Computed values

Ti2TaNbC3 [R3m], (11-20) surface, 4.6 Å film; GGA-PBEsol; density of electronic states g(E) within roughly 0.2 eV on either side of the Fermi level: 0.797 states/eV per atom
YTiNbIr2 [I-4m2, No. 119]; r2SCAN+SOC; density of electronic states g(E) within roughly 0.2 eV on either side of the Fermi level: 0.666 states/eV per atom
Sc2Ag3 [I4/mmm, No. 139]; r²SCAN; density of electronic states g(E) within roughly 0.2 eV on either side of the Fermi level: 0.619 states/eV per atom
NbW2Mo4 [I4mm], (100) surface, 7.9 Å film; vdW-DF3-opt2; density of electronic states g(E) within roughly 0.2 eV on either side of the Fermi level: 1.121 states/eV per atom
Zr4CuC2N(11-20) surface [R-3m, No. 166], 8.2 Å film; SOGGA; density of electronic states g(E) within roughly 0.2 eV on either side of the Fermi level: 0.469 states/eV per atom
ordered Hf0.5Ti0.5WO4(001) surface [Immm, No. 71], 10.3 Å film; GGA-PBEsol (remark: doubtful: this method may have relaxed the cell to another structure than the given one); density of electronic states g(E) within roughly 0.2 eV on either side of the Fermi level: 0.600 states/eV per atom
In2GaSb3(110) surface [C2/m, No. 12], 8.6 Å film; v2-sregTM (remark: doubtful); density of electronic states g(E) within roughly 0.2 eV on either side of the Fermi level: 0.340 states/eV per atom
TiTaMo2(110) surface [P4mm, No. 99], 11.1 Å film; r²SCAN; density of electronic states g(E) within roughly 0.2 eV on either side of the Fermi level: 0.925 states/eV per atom
CaLaYAg(110) surface [P4mm, No. 99], 7.7 Å film; GGA-PBEsol; density of electronic states g(E) within roughly 0.2 eV on either side of the Fermi level: 1.375 states/eV per atom
Ta2NbC3(10-10) surface [P-3m1, No. 164], 5.4 Å film; optB88-vdW; density of electronic states g(E) within roughly 0.2 eV on either side of the Fermi level: 0.407 states/eV per atom
LaRu2AlO6(010) surface [Pmn21, No. 31], 11.1 Å film; GGA-PBEsol; density of electronic states g(E) within roughly 0.2 eV on either side of the Fermi level: 0.736 states/eV per atom
VPdTe4 [Cm, No. 8], atomically thin sheet, 1 layer; HSE06+D3(BJ); density of electronic states g(E) within roughly 0.2 eV on either side of the Fermi level: 0.219 states/eV per atom; spin polarization near E_F: -28.10 %; largest local spin magnetic moment μ_spin: 1.627 μ_B
ScPd3Au3(0001) surface [R-3, No. 148], 9.3 Å film; HSE; density of electronic states g(E) within roughly 0.2 eV on either side of the Fermi level: 0.307 states/eV per atom
In2CoNiSb2, (11-20) film, about 9 Å thick ({110} on the underlying cubic axes); HSE; density of electronic states g(E) within roughly 0.2 eV on either side of the Fermi level: 0.392 states/eV per atom
SrPdNiSb2 [P4/nmm, No. 129]; TASK; density of electronic states g(E) within roughly 0.2 eV on either side of the Fermi level: 0.462 states/eV per atom
RuIr3(11-20) surface [R-3m, No. 166], 12.1 Å film; GGA-PBEsol; density of electronic states g(E) within roughly 0.2 eV on either side of the Fermi level: 1.221 states/eV per atom
La3Rh2In3 [P-62m]; r2SCAN+SOC; density of electronic states g(E) within roughly 0.2 eV on either side of the Fermi level: 0.681 states/eV per atom
Sc3BC3, (110) thin film, about 12 Å thick (on the ordered crystal's own axes); r²SCAN; density of electronic states g(E) within roughly 0.2 eV on either side of the Fermi level: 0.188 states/eV per atom
Pd2Al, (001) thin film, about 15 Å thick; HSE (remark: doubtful); density of electronic states g(E) within roughly 0.2 eV on either side of the Fermi level: 0.356 states/eV per atom
hcp Au [P63/mmc], (11-20) surface, 8.5 Å film; BLYP (remark: doubtful); density of electronic states g(E) within roughly 0.2 eV on either side of the Fermi level: 0.219 states/eV per atom
RbCo3O6, (010) thin film, about 13 Å thick (on the ordered crystal's own axes); r²SCAN; density of electronic states g(E) within roughly 0.2 eV on either side of the Fermi level: 0.310 states/eV per atom; spin polarization near E_F: -99.73 %; largest local spin magnetic moment μ_spin: 2.069 μ_B
LaPdGeN [P4/nmm], (100) surface, 7.9 Å film; EV93; density of electronic states g(E) within roughly 0.2 eV on either side of the Fermi level: 0.547 states/eV per atom
Co4NiCu [P3m1, No. 156]; HSE (remark: doubtful: the run may have ended in a false, metastable or unconverged electronic or spin state); density of electronic states g(E) within roughly 0.2 eV on either side of the Fermi level: 0.351 states/eV per atom; spin polarization near E_F: -42.90 %; largest local spin magnetic moment μ_spin: 2.043 μ_B
full-Heusler MnCo2Al; r²SCAN; density of electronic states g(E) within roughly 0.2 eV on either side of the Fermi level: 0.575 states/eV per atom; average Fermi velocity: 1.817 10⁵ m/s; spin polarization near E_F: 29.96 %; largest local spin magnetic moment μ_spin: 2.918 μ_B